Simulation summary

With r2SCAN+rVV10//rev-vdW-DF2, we obtain for TaCl5* → TaCl4* + Cl* on Si-terminated TaSi2(10-12) with 11.8 Si/nm² preadsorbed (1.53 nm² cell) (remark: the same calculation in rev-vdW-DF2 missed its lab check on clean surfaces' barriers; a ligand has nearly left the adsorbed molecule) an activation energy from the adsorbed reactant of 0.02 eV. With r2SCAN+rVV10 with HSE06 band edges, we obtain for interstitial Zn in BiSbTe3 in P2/m (an ordered alloy, in the growth that favours it most, with chemical potentials relative to the elements of -0.85 eV for Zn) (remark: an unsure finite-size correction; a lower state may be missing; not checked against measurements) a ΔEf(q = +2) with the Fermi energy at the VBM of 0.45 eV, a ΔEf(q = 0) with the Fermi energy at the VBM of 1.22 eV and an E_form (EF at midgap) of 1.06 eV. With B3LYP-D4/C-PCM, we obtain for the first transition state in the aqueous cleavage of the Si-O bond of Si(C6H5)(OH)2-OSiH3 (a cluster model of a low-k film or a silane's monolayer) by F⁻ (3 further explicit waters, etchant at 1 mol/L, associative path; at this point: Si-F forms) a length of the Si–O bond to the leaving group of 1.698 Å, an absolute value of the imaginary frequency of 111 cm^-1, a r(Si–F, forming) of 2.115 Å and a ∠(forming bond, bond to LG) of 175 degrees. With DD-RSH-CAM, we obtain for interstitial titanium (Ti_i) in orthorhombic Si2CN4 in Aea2 (remark: a lower state may be missing; this method missed its lab check on levels) a PL FWHM (300 K, electron capture, initial charge +2) of 0.86 eV.